Simulation summary

1. CuAu-ordered Ga0.5Al0.5N in P-4m2, No. 115, +0.5% isotropic strain within the (001) plane: PBEsol on HSE06 bands+SOC (remark: doubtful) directionally averaged electron mobility at 300 K 1051 cm²/Vs, average electron mobility μe parallel to the strain plane at 300 K 1126 cm²/Vs; vs experiment: Ga0.5Al0.5N (alloy, P63mc): electron mobility = 74 cm²/(V s) (film, 4.4e+18 carriers per cm³, n-type, Si-In co-doped)
2. zinc-blende BeS in F-43m: PBEsol on HSE06 bands+SOC directionally averaged electron mobility at 300 K 574.2 cm²/Vs, longitudinal electron mobility (parallel to stress, 300 K) 574.2 cm²/Vs, average μe perpendicular to the stress direction at T = 300 K 574.2 cm²/Vs, isotropically averaged hole mobility (T = 300 K) 155.1 cm²/Vs, hole mobility parallel to the applied stress at 300 K 155.1 cm²/Vs, average μh normal to the stress axis at 300 K 155.1 cm²/Vs
3. RbYS2 in R-3m, -3% biaxial strain in the (0001) plane: PBEsol on HSE06 bands+SOC directionally averaged electron mobility at 300 K 42.53 cm²/Vs, average electron mobility μe parallel to the strain plane at 300 K 47.22 cm²/Vs, electron drift mobility at 300 K, perpendicular to the strain plane 33.14 cm²/Vs
4. 2H-SnS2 in P-3m1, No. 164, -1% isotropic strain within the (0001) plane: PBEsol on HSE06 bands+SOC directionally averaged electron mobility at 300 K 73.87 cm²/Vs, average electron mobility μe parallel to the strain plane at 300 K 80.34 cm²/Vs, electron drift mobility at 300 K, perpendicular to the strain plane 60.92 cm²/Vs, isotropically averaged hole mobility (T = 300 K) 12.22 cm²/Vs, average hole drift mobility in the plane of strain at 300 K 6.923 cm²/Vs, component of the hole mobility tensor normal to the strained plane at 300 K 22.82 cm²/Vs; vs experiment: unstrained SnS2 (P-3m1): electron mobility = 50 cm²/(V s) (single crystal)
5. cubic Li2S, +1.2% isotropic strain within the (111) plane: PBEsol on HSE06 bands+SOC directionally averaged electron mobility at 300 K 120.0 cm²/Vs, average electron mobility μe parallel to the strain plane at 300 K 119.3 cm²/Vs, electron drift mobility at 300 K, perpendicular to the strain plane 121.6 cm²/Vs
6. antifluorite Li2Se, at 6 GPa: PBEsol on HSE06 bands+SOC directionally averaged electron mobility at 300 K 222.6 cm²/Vs, isotropically averaged hole mobility (T = 300 K) 57.98 cm²/Vs
7. SnSiO4 in Cmmm: PBEsol on HSE06 bands+SOC directionally averaged electron mobility at 300 K 310.4 cm²/Vs
8. GaSb: PBEsol on HSE06 bands+SOC directionally averaged electron mobility at 300 K 34500 cm²/Vs, average electron mobility μe parallel to the strain plane at 300 K 34500 cm²/Vs, electron drift mobility at 300 K, perpendicular to the strain plane 34500 cm²/Vs, isotropically averaged hole mobility (T = 300 K) 932.4 cm²/Vs, average hole drift mobility in the plane of strain at 300 K 932.4 cm²/Vs, component of the hole mobility tensor normal to the strained plane at 300 K 932.4 cm²/Vs; vs experiment: electron mobility = 4000 cm²/(V s) (sphalerite, 298 K), hole mobility = 1400 cm²/(V s) (ZnS type)
9. GaSrSiH in P3m1, No. 156, +2% isotropic strain within the (0001) plane: PBEsol on HSE06 bands+SOC directionally averaged electron mobility at 300 K 236.1 cm²/Vs, average electron mobility μe parallel to the strain plane at 300 K 314.3 cm²/Vs, electron drift mobility at 300 K, perpendicular to the strain plane 79.82 cm²/Vs, isotropically averaged hole mobility (T = 300 K) 284.0 cm²/Vs, average hole drift mobility in the plane of strain at 300 K 310.2 cm²/Vs, component of the hole mobility tensor normal to the strained plane at 300 K 231.5 cm²/Vs
10. InBN2 in P-4m2, +0.5% biaxial strain in the (110) plane: PBEsol on HSE06 bands+SOC directionally averaged electron mobility at 300 K 705.1 cm²/Vs, average electron mobility μe parallel to the strain plane at 300 K 699.3 cm²/Vs, electron drift mobility at 300 K, perpendicular to the strain plane 716.8 cm²/Vs, isotropically averaged hole mobility (T = 300 K) 97.07 cm²/Vs, average hole drift mobility in the plane of strain at 300 K 88.21 cm²/Vs, component of the hole mobility tensor normal to the strained plane at 300 K 114.8 cm²/Vs
11. AlSc2N3 in I4/mmm, No. 139, ε_[001] = +4.5%, uniaxial: PBEsol on HSE06 bands+SOC directionally averaged electron mobility at 300 K 358.4 cm²/Vs, longitudinal electron mobility (parallel to stress, 300 K) 44.92 cm²/Vs, average μe perpendicular to the stress direction at T = 300 K 515.1 cm²/Vs, isotropically averaged hole mobility (T = 300 K) 215.9 cm²/Vs, hole mobility parallel to the applied stress at 300 K 96.14 cm²/Vs, average μh normal to the stress axis at 300 K 275.8 cm²/Vs
12. rock-salt MgS in Fm-3m: PBEsol on HSE06 bands+SOC directionally averaged electron mobility at 300 K 139.4 cm²/Vs